Simulation summary

Mg4Se3Te (space group P3m1) by PBEsol → theoretical width of the largest electronic gap close to E_F 1.589 eV, theoretical E_gap (HOMO-LUMO) 1.589 eV
ordered Hf0.5Zr0.5SiO4 (space group I-4m2), neutral missing oxygen atom (site 2 of 2), 36-atom cell by PBE → mean outward relaxation of the nearest neighbours around the defect -0.210 Å, maximum host-atom displacement Δr_max 0.216 Å